crystal; system; method; remark; ¹³C isotropic hyperfine parameter a_iso [MHz]; ¹³C anisotropic hyperfine parameter b (A∥ = a + 2b) [MHz]; integrated spin magnetization in the atom's Voronoi volume [electrons]
4H-carborundum; pair made of interstitial O and a N dopant on a C site (Oᵢ–N_C), 4H polytype, charge 0, spin 1/2, on the quasi-cubic site of C, about Cs symmetry, nucleus: C with 4 Si at 1.88 to 1.90 Å, 3.57 Å from the atom with the most spin; PBEsol on HSE06 geometries; this charge is never the stable one; 26.0; 0.11; 0.005